[TM] InGa3N2As2 (P3m1), (11-20) surface, 9.1 Å film (remark: doubtful: it includes the strain energy of another functional's geometry): surface energy = -0.04 J/m²
[r²SCAN] orthorhombic copper germanide Cu5Ge (Cmmm), (100) face, thickness t = 7.3 Å: mean distance to the nearest neighbour = 2.480 Å, distance between the film's outermost nuclei = 5.646 Å, shortest distance between two atoms = 2.438 Å
[mBEEF] monoclinic Mg2Hf2Pt4Sb3As (C2) (remark: doubtful: it includes the strain energy of another functional's geometry): energy of mixing from MgHfPt2Sb2 and MgHfPt2As2 in the I-42d structure = 12.29 meV/atom
[HISS] monoclinic potassium lithium thorium sulfide K2Li2ThS4 (C2/m), (010) face, thickness t = 6.2 Å: ionization potential = 3.90 eV
[MS-PBEl] orthorhombic platinum palladium germanide Pt2PdGe (Fmmm): density of states within about 0.4 eV of the Fermi level = 0.364 states/eV per atom
[PET-OMat-S (machine-learned potential)] Hf2CrRh (P4/mmm), neutral Hf vacancy, 32-atom cell, from the pure elements: formation energy = 3.36 eV
[MACE-MPA-0 (machine-learned potential)] hexagonal barium gold tin arsenide Ba2Au2SnAs (P-6m2): formation energy = -0.80 eV per atom
[MS2] trigonal SrGeV2O8 (P-3), neutral Ge-on-vanadium antisite defect, 36-atom host supercell, chemical potentials taken from the elemental phases (remark: doubtful: it includes the strain energy of another functional's geometry): formation energy = 5.10 eV
[r²SCAN] WCr (P4/nmm), (001) surface, 18.0 Å film: mean distance to the nearest neighbour = 2.553 Å, distance between the film's outermost nuclei = 16.13 Å, shortest distance between two atoms = 2.507 Å
[HSE] SrInAlTe4, (100) film, about 12 Å thick (on the ordered crystal's own axes): ionization potential = 5.96 eV
[r²SCAN] hexagonal Ca2PtAl3 intermetallic (P63/mmc), neutral Al-on-Pt antisite defect, 36-atom host supercell, chemical potentials taken from the elemental phases: formation energy = 2.34 eV
[EV93] orthorhombic yttrium manganese aluminum sulfide YMnAlS4 (Imma), Ge-for-Al substitution, 1-in-4 replacement (remark: not the ground state; doubtful: the moment doesn't fit the electron count, so bands are partly filled on this k-mesh): net spin moment of the cell = 19.27 μB, largest spin moment on one atom = 4.342 μB
[GGA-PBEsol] CaMgCu2P2 (P-3m1): formation energy = -0.68 eV per atom
[N12] Mg5Pt3 (I4/mcm), (101) surface, 11.7 Å film (remark: doubtful: it includes the strain energy of another functional's geometry): surface energy = 1.19 J/m²
[HISS] VZn3Ga3 (R-3m), neutral V vacancy, 28-atom cell: density of states within about 0.4 eV of the Fermi level = 0.256 states/eV per atom
[MS-B86bl] tetragonal Hf2N2O (I4/mmm): calculated band gap = 2.09 eV
[r²SCAN] tetragonal CoNi2Cu2Al5 intermetallic (P4mm), Zn-for-Cu substitution (next to 8 Al, 5 Cu and 1 Ni), 1-in-8 replacement: density of states within about 0.4 eV of the Fermi level = 0.308 states/eV per atom, spin polarisation near the Fermi level = -0.04 %, largest spin moment on one atom = 0.830 μB
[HISS] orthorhombic Ag2CdSiSe2Te2 (Fmm2), (110) face, thickness t = 15.1 Å (remark: doubtful: it includes the strain energy of another functional's geometry): surface energy = 0.35 J/m²
[GGA-PBEsol] rhombohedral FeCo2Ni4 intermetallic (R3m), (11-20) face, thickness t = 6.1 Å: density of states within about 0.2 eV of the Fermi level = 1.174 states/eV per atom, spin polarisation near the Fermi level = -73.72 %, largest spin moment on one atom = 2.971 μB
[PBEsol+DMFT] tetragonal yttrium cobalt ruthenium germanide YCoRuGe2 (I-4m2), (100) face, thickness t = 4.0 Å: largest lasting moment of a d shell in the paramagnet = 0.591 μB, largest instantaneous moment of a d shell = 1.509 μB, mass enhancement of the quasiparticles = 1.607
[MACE-MPA-0 (machine-learned potential)] Ti2Sn (I4/mmm): formation energy = -0.32 eV per atom
[HSE] tetragonal Ga2SnBi2 intermetallic (I4/mmm), In-for-Sn substitution, 1-in-5 replacement: density of states within about 0.4 eV of the Fermi level = 0.483 states/eV per atom
[HISS+SOC] monoclinic strontium lanthanum silver selenide SrLaAgSe3 (P21/m): calculated smallest direct gap = 2.242 eV
[r²SCAN] PdAu2Sn6 intermetallic, (100)-cut slab, ca. 10 Å thick, in the ordered crystal's own setting, outermost Sn sites occupied by Pb: work function = 4.18 eV